[HSE06 ΔSCF on r2SCAN+rVV10 geometries] silanol-terminated SiO2 (α-cristobalite, (101) face) with 4.9 single ≡Si–OH sites per nm², C atom (in C4H10BO2; bonded to 3 H and C; one of 2 alike) of the adsorbed product of the step O-H* + B(OEt)3 → O-B(OEt)2* + EtOH, coverage 0.61 per nm² (remark: its lab check passed, but had no case like this; the product may have lower forms): C 1s binding energy (referenced to the vacuum level of the adsorbate-free surface, calibrated to one measured line) = 290.32 eV
[HSE06 ΔSCF on r2SCAN+rVV10 geometries] bare β-Si3N4 (10-10) surface, C atom (bonded to H, 2 C and Ru; one of 10 alike) of intact adsorbed RuCp2, coverage 0.76 per nm² (remark: its lab check passed, but had no case like this): C 1s binding energy (referenced to the vacuum level of the adsorbate-free surface, calibrated to one measured line) = 291.63 eV
[r2SCAN ΔSCF on r2SCAN+rVV10 geometries] clean monoclinic ZrO2(-111) surface, C atom (bonded to 3 H and Si; one of 3 alike) of intact adsorbed SiHMe3, coverage 0.75 per nm² (remark: its lab check passed, but had no case like this; at best metastable, as a reacted form is lower): C 1s binding energy (referenced to the vacuum level of the adsorbate-free surface, calibrated to one measured line) = 289.68 eV
[r2SCAN ΔSCF on r2SCAN+rVV10 geometries] bare α-Al2O3(1-102), C atom (in C2H3O2; bonded to 3 H and C) of reacted acetic acid (split into C2H3O2 (on Al) and H (on O)), coverage 0.82 per nm² (remark: other products may be lower): C 1s binding energy (referenced to the vacuum level of the adsorbate-free surface, calibrated to one measured line) = 290.85 eV